1. Ta2GaC MAX phase (P63/mmc): AM05 mean atomic volume 14.0 Å3/atom